Simulation summary

When CsTi<sub>15</sub>O<sub>6</sub>N<sub>12</sub> (#162) is calculated with DFT (r2SCAN), the bulk elastic modulus is 122 GPa. We ran DFT (r2SCAN) on CsRh<sub>3</sub>O<sub>6</sub> (#12) and found that its bulk elastic modulus is 63 GPa. When SnNb3O6 (P63/mcm) is calculated with DFT (r2SCAN), the bulk elastic modulus is 124 GPa. We ran DFT (r2SCAN) on pyrochlore Ho<sub>2</sub>Ge<sub>2</sub>O<sub>7</sub> and found that its bulk elastic modulus is 223 GPa.